First-principles data

compound; symmetry; case; functional; remark; result
4H-SiC; -; Mo(i); HSE06; -; "shortest Mo–C bond length, q = +3 2.11 Å; shortest Mo–C bond length, q = +2 2.13 Å; shortest Mo–Si bond length, q = +1 2.18 Å; shortest Mo–Si bond length, q = 0 2.19 Å"
ZnO; -; Ru(Zn), charge +3, spin 1/2, about Cs symmetry, nucleus: O with 1 Ru at 1.77 Å and 2 Zn at 2.17 Å, 1.77 Å from the atom with the most spin; PBEsol on HSE06 geometries; -; "isotropic hyperfine parameter a for ¹⁷O -5.89 MHz; ¹⁷O anisotropic HFCC A_aniso (A∥ = A_iso + 2A_aniso) -25.4 MHz; spin-up minus spin-down electron count in the atom's Voronoi cell 0.156 electrons"
film of HfO2 on nitrided-SiO2/Si(001); -; "O atom (bonded to 2 Si at 1.66 to 1.87 Å with an angle of 118°; 2.8 Å from the defect's centre; 1.3 Å into the amorphous SiO2 from the Si/SiO2 interface at the channel's upper face) at a Si dangling bond (backed by three Si) (charge -1; 0.5 Å into the Si from the Si/SiO2 interface at the channel's upper face) in a stack"; r²SCAN ΔSCF on HSE06 geometries; "atoms' shifts narrowly missed their lab check; one small model of the interface"; O 1s core-level shift relative to the same atom in the defect-free structure -1.86 eV
aqueous [Ru(C5HF6O2)(H2O)4]²⁺; -; "octahedral, doublet, ligand bound by 2 carbonyl O; ligand, in any protonation state: hexafluoroacetylacetonate"; ωB97M-V/SMD//B3LYP-D4 with no outer waters; -; "ε_HOMO -10.074 eV; LUMO energy (may be a diffuse state) -1.745 eV; continuum-model energy of solvation -940.1 kJ mol⁻¹; magnitude of the dipole moment with the center of mass as origin 24.66 D"
aqueous scission of the tantalum–oxygen bond in TaO(OH)2-OTaO(OH)2 (a molecular model for Ta2O5) by HF in the presence of H3O⁺; -; 3 additional explicit water molecules, 1 M preassociated etchant, incoming ligand binds to the metal first; ωB97M-V/SMD//B3LYP-D4; "this method missed its lab check; includes the metal's uptake of water; the metal may hold too few waters; forms with a further bridge, which can be much lower, were left out"; "G_rel of the reactant complex (RC) at 25 °C, with the infinitely separated reactants set to zero -95.8 kJ mol⁻¹; ΔG_TS1 relative to the sum of the isolated reactants (Ta–F bond making, T = 25 °C) -81.4 kJ mol⁻¹; Gibbs free energy at 25 °C of intermediate Int1 (after the metal binds a new ligand other than water, before bond cleavage) referenced to the infinitely separated reactants -163.7 kJ mol⁻¹; TS2 free energy vs. free reactants (2 H transfers, 25 °C) -114.0 kJ mol⁻¹; relative free energy of the bond-intact second intermediate bearing a new non-aqua ligand on the metal (25 °C, sum of isolated reactants set to zero) -132.8 kJ mol⁻¹; Gibbs energy ΔG of the Ta–O bond-breaking transition state TS3 at 25 °C referenced to infinitely separated reactants -92.8 kJ mol⁻¹"
α-cristobalite SiO2(101) at a single-silanol coverage of 4.9 groups/nm²; -; "etch step (*CH2)(*O)2SiF + HF(g) + HF(g) → (*CH2)(*O)SiF2 + *OH + HF(g) (HF breaking the Si-O back bond, with a second HF as the proton's relay; CH2 in place of one of the site's O neighbours), 1.63 nm² surface cell"; HSE06-D3(BJ)//r²SCAN+rVV10 with a ωB97M-V cluster correction; "not checked against measurements; a better way to the gas may need less"; energy required to desorb the volatile reaction product 0.50 eV
acid dissociation equilibrium [In(C3H4N2)(H2O)5]³⁺ ⇌ [In(C3H4N2)(OH)(H2O)4]²⁺ + H⁺ in water; -; ligand, in any protonation state: imidazole; ωB97M-V/C-PCM//B3LYP-D4 with no outer waters and a literature proton hydration energy; the same calculation in ωB97M-V/SMD missed its lab check; acid dissociation exponent at 25 °C -6.4
product complex of the gas-phase ligand exchange Ru(Me-amd)2(CO)2 + Si2H6 → RuH(Me-amd)(CO)2 + CH3NC(CH3)N(CH3)SiH2SiH3; -; "singlet; Me-amd: N,N'-dimethylacetamidinate"; ωB97M-V//ωB97X-D3(BJ); not checked against measurements; enthalpy relative to the separated reactants at 298 K -72.8 kJ mol⁻¹
model 2 of the a-SiO2/a-InGaZnO4 interface with a nearby oxygen vacancy; -; at a depth of 5.7 Å in amorphous SiO2 from interface 1, 2-fold coordinated by Si; HSE06; one site in one model; "total spin magnetisation in charge state +2 0.00 μ_B; smallest Si-Si interatomic distance across the vacant site (charge state +2) 4.50 Å"
gas-phase CH3CF2⁺ production via e⁻ + CH3CF2CH3 → CH3CF2⁺ + CH3 + 2e⁻; -; parent molecule: 2,2-difluoropropane; ωB97M-V//ωB97X-D3(BJ); -; thermochemical threshold at 0 K 11.71 eV
scission of chemisorbed SiClI2 into adsorbed SiI2 and adsorbed Cl on CsCl-type RuSi(110) with Ru/Si termination; -; -; harmonic transition-state theory on RPBE//rev-vdW-DF2; the saddle is mainly another motion than the bond's breaking; "log10(k1/s⁻¹), forward step, T = 200 °C 2.0; log10(k1/s⁻¹), forward step, T = 300 °C 3.9; log10(k1/s⁻¹), forward step, T = 400 °C 5.3; log10 of the reverse reaction rate per site in s⁻¹ at unit coverages and 300 °C 12.6"
amorphous In-Ga-Zn oxide (In:Ga:Zn = 2:2:1); -; "O atom (of a hydroxyl; neighbours Zn at 2.04 Å (which has 5 O), In at 2.23 Å (6 O), In at 2.38 Å (7 O); H at 0.970 Å; 0.97 Å from the defect) at interstitial H (charge +1; as a hydroxyl; nearest metals In at 2.5 Å, In at 2.7 Å, In at 2.7 Å, In at 2.7 Å and Zn at 2.7 Å)"; r2SCAN; "such values missed their lab check; a learned potential made the glass; includes a lasting rearrangement of the glass"; "oxygen-17 quadrupolar coupling C_Q -6.86 MHz; asymmetry parameter of the nuclear quadrupole interaction 0.25"
β-Si3N4(0001) with 6.0 NH2 and 6.0 NH per nm²; -; "Si atom (in C4H13N2Si; bonded to H and 2 N, and to N of the surface) of the adsorbed product of the step N-H* + SiH(NMe2)3 → N-SiH(NMe2)2* + HNMe2, coverage 0.67 per nm²"; r²SCAN ΔSCF on r²SCAN+rVV10 geometries; "not checked against measurements; the product may have lower forms"; "core-level Si 2p3/2 binding-energy shift (relative to Si bonded to H and 3 N in gaseous SiH(NMe2)3) -1.04 eV; initial-state part of the Si 2p3/2 shift (relative to Si bonded to H and 3 N in gaseous SiH(NMe2)3) -0.10 eV; final-state (screening) part of the Si 2p3/2 shift (relative to Si bonded to H and 3 N in gaseous SiH(NMe2)3) -0.94 eV"
aqueous Si-N acid hydrolysis of Si(NH2)2F-NHSiH3 (SiN cluster model) with H3O⁺; -; plus 4 explicit H2O, etchant conc. 1 M, proceeding associatively; ωB97M-V/SMD//B3LYP-D4; this method missed its lab check; "G_rel of the reactant complex (RC) at 25 °C, with the infinitely separated reactants set to zero -2.3 kJ mol⁻¹; ΔG_TS1 relative to the sum of the isolated reactants (Si–O bond making, T = 25 °C) 12.9 kJ mol⁻¹; Gibbs free energy of the first intermediate (adduct) relative to the separated reactants at 25 °C -16.9 kJ mol⁻¹; relative Gibbs energy of the third transition state (hydrogen transfer, 25 °C, separated reactants = 0) -19.0 kJ mol⁻¹; Gibbs free energy of the third intermediate (adduct) relative to the separated reactants at 25 °C -49.6 kJ mol⁻¹; Gibbs free energy of the fourth transition state (Si-N bond cleavage) relative to the separated reactants at 25 °C -15.2 kJ mol⁻¹"
[Zn(C2H7NO)2(H2O)2]²⁺ in aqueous solution; -; "octahedral, singlet, ligand bound by 2 alcohol OH and 2 amine N, protonated at coordinated alcohol O ×2; ligand, in any protonation state: ethanolamine"; B3LYP-D4/C-PCM with no outer waters; -; highest normal-mode frequency (harmonic) 3827 cm-1
Mo3Al8; C2/m; Cl(i), lattice parameter β = 101 deg; r²SCAN + defect scattering theory; "not checked against measurements; only the initial slope, as a whole at.% may add far less; may not be converged with the cell's size"; "average residual resistivity per at.% over crystal directions, dilute limit 14700 μΩ cm per at.%; a-axis residual resistivity per atomic percent in the dilute limit 11500 μΩ cm per at.%; residual resistivity increase per at.% of defects along [010], dilute limit 19600 μΩ cm per at.%; specific residual resistivity along the c axis (dilute limit) 13300 μΩ cm per at.%"
bare TiN(100); -; "reaction [C2H3O2]* + Mo(PhEt)2 → [C2H3O2]Mo(PhEt)* + PhEt (Mo(PhEt)2 = bis(ethylbenzene)molybdenum) at a full inhibitor layer of acetic acid (bound by AcOH → C2H3O2* + ½ H2; 5.6 per nm²), less one molecule per cell,, 1.78 nm² cell"; r²SCAN+rVV10; not checked against measurements; "adsorbed-product state energy with respect to the isolated reactants -1.20 eV; net reaction energy with reactants and products at infinite separation -0.79 eV"
a-Si2N2O surface with 1.7 NH2 nm⁻², 3.4 OH nm⁻² and 3.4 NH nm⁻²; -; reaction O-H* + PCl3 → O-PCl2* + HCl, 1.18 nm² supercell; r²SCAN+rVV10; "not checked against measurements; its edge-sharing tetrahedra may be unusually reactive; one patch of a glass that a learned potential made; the adsorbed by-product has given its proton to another atom; the slab has a lower form"; "adsorbed-product state energy with respect to the isolated reactants -1.30 eV; energy cost of desorbing the volatile by-product 0.93 eV"
bare Ru(0001); -; "TiCl4 adsorbed on a full inhibitor layer of aniline (bound by aniline → C6H6N* + ½ H2; 1.9 per nm²), less one molecule per cell,, 1.57 nm² cell, gas at 10 Pa"; transition-state theory on r²SCAN+rVV10; "not checked against measurements; with estimated vibrations"; lg θeq for molecular adsorption at 250 °C, with no reactions considered 0.0
CoSi(100) surface reaction SiCl3N(C(CH3)(NCH(CH3)2))(CH(CH3)2) → iPr-amd + SiCl3 (Co/Si termination, all species adsorbed); -; iPr-amd: N,N'-diisopropylacetamidinate; harmonic transition-state theory on optB88-vdW//rev-vdW-DF2; "the same calculation in rev-vdW-DF2 missed its lab check on barriers; only an estimate, as no saddle converged; further bonds break past the saddle"; "log10 of the reverse reaction rate per site in s⁻¹ at unit coverages and 300 °C -13.0; log10 of the reactive sticking coefficient at 300 °C -5.5"
gas-phase dissociative electron attachment e⁻ + InH3(NHMe2) → InH3⁻ + HNMe2; -; -; r²SCAN-D4//ωB97X-D3(BJ); not checked against measurements; thermochemical threshold at 0 K 0.26 eV
amorphous ZrO2 between Pt(111) electrodes; -; "Zr atom (bonded to 6 O at 1.99 to 2.43 Å and 1 Pt at 3.26 Å; 2.9 Å into the amorphous ZrO2 from the electrode's outer plane) in a stack"; PBEsol ΔSCF on r²SCAN geometries; "atoms' shifts narrowly missed their lab check; one small model of the interface; the oxide's binding energies are probably too high"; Zr 3d core-level shift relative to the free ZrF4 molecule (solid BE from EF, molecular BE from E_vac) -10.05 eV
Sb substituting for one Rh atom 4.5 Å beneath the stepped Rh(211) surface; -; -; rev-vdW-DF2; -; "z(Sb) − z(top atoms of clean surface) -4.52 Å; distance of Sb from the ideal lattice position 0.02 Å; nearest-neighbor Sb–Rh distance 2.72 Å; Bader charge of the antimony atom 0.73 e; greatest distance moved by a host atom 0.08 Å"
bare Mo(110); -; "reaction OMe* → O* + CH3* (ligand's decomposition on a metal; following MeOH → OMe* + H), 1.12 nm² cell"; rev-vdW-DF2//r²SCAN+rVV10; a structure isn't fully relaxed; "E_act 1.18 eV; Ea,rev 2.59 eV"
reaction NH* → H* + N* on Si/Ti-terminated C54-TiSi2(131) (axes a < b < c); -; -; rev-vdW-DF2; this method missed its lab check; energy barrier for the surface reaction from the adsorbed initial state 1.63 eV
α-GeTe; R3m; interstitial Pd, in the growth that favours it most, with chemical potentials relative to the elements of -0.95 eV for Pd; r²SCAN+rVV10 with HSE06 band edges; "a lower state may be missing; not checked against measurements"; "formation energy at the VBM for charge state +2 1.77 eV; formation energy at the VBM for charge state 0 1.31 eV; defect formation energy with EF halfway between the VBM and CBM 1.31 eV"
MgO; -; Zn(Mg), lowest-energy structure taken separately for each charge; HSE06; not checked against measurements; "ΔV_rel (q = +1, EF = EV) 1.2 Å^3; trace of the relaxation volume tensor for q = +1, EF at the CBM 11.5 Å^3"
the gas-phase dissociative ionization e⁻ + RhCp(CO)(PMe3) → RhCp(CO) + PMe3⁺ + 2 e⁻; -; -; r²SCAN-D4//ωB97X-D3(BJ); "not checked against measurements; a ground state's spin is unsure"; thermochemical threshold at 0 K 10.24 eV
hcp Ca; P63/mmc; -; r2SCAN; not checked against measurements; "squared Drude plasma frequency (ħω_p)² along a 13.1 eV²; ħ²ω_p² (Drude, E ∥ c) 18.4 eV²"
Ir(111) slab with a p(2×2) array of O adatoms in threefold fcc positions (¼ monolayer); -; "N atom (in C10H28N5Ta; bonded to H, 2 C and Ta) of reacted Ta(NMe2)5 (split into C10H28N5Ta (on Ir and O) and 2 × H (on Ir)), coverage = 0.98/nm2"; r²SCAN ΔSCF on r²SCAN+rVV10 geometries; "its lab check passed, but had no case like this; other products may be lower"; N 1s core-electron binding energy (CEBE) from EF on a scale anchored to one measured line 399.39 eV
gaseous InCl2(OH)⁻; -; doublet, anion of: dichloro(hydroxo)indium; ωB97X-D3(BJ); -; "In Hirshfeld charge 0.27 e; least positive Hirshfeld charge at a single Cl center -0.45 e; most positive Hirshfeld charge on a single Cl atom -0.43 e; Hirshfeld (stockholder) charge of coordinated OH -0.39 e; Hirshfeld spin density on In 0.70; lowest integrated spin density on a single Cl atom (Hirshfeld partitioning) 0.09"
unsupported 6-cation-layer (001) slab cleaved from ferroelectric o-HfO2 (Pca21); -; 4 adsorbed H2O per face in a 26 Å² cell, negative face given 1 H⁺ taken from the positive face, polar direction c; r²SCAN+rVV10; not checked against measurements; "diagonal component of the surface stress tensor along the 5.01 Å cell edge (tension positive) 0.21 N/m; surface stress perpendicular to the 5.01 Å cell edge (tensile positive) -1.26 N/m; surface shear stress magnitude along the 5.01 Å cell vector 0.27 N/m"